Computed values

Zr3NbO in Pm-3m | r²SCAN+SOC | density of states within about 0.4 eV of the Fermi level 0.773 states/eV per atom
(100)-oriented Rb2PdP2 surface in Cmcm, 6.5 Å thick film | DFT (r2SCAN) | mean distance to the nearest neighbour 2.659 Å | distance between the film's outermost nuclei 6.451 Å | shortest distance between two atoms 2.176 Å
Zr2InGa2 in P4/mbm | DFT (PBEsol) | elastic constant C33 172.8 GPa | elastic constant C44 104.6 GPa | Poisson's ratio (Hill average) 0.241
Sr2CaAg3 in P-3m1 | SOGGA | density of states within about 0.4 eV of the Fermi level 0.706 states/eV per atom
CuZn in R-3m, Hf-for-Zn substitution (Hf_{Zn}), +1.5% biaxial strain in the (111) plane, 1/16 doping | DFT (PBEsol) | substitution energy 0.6 eV
Si5C in P2/m, B substituting for C, 1 in 4 | DFT (r2SCAN) | density of states within about 0.4 eV of the Fermi level 0.135 states/eV per atom
LiAg3Bi4Zr2O8Se4 in C222 | DFT (r2SCAN) | electron effective mass 0.23 electron masses
PtTeCl2 in P21/m, Sb-for-Pt substitution (Sb_{Pt}), 1 out of 8 | optB86b-vdW | net spin moment of the cell 0.998 μB | largest spin moment on one atom 0.140 μB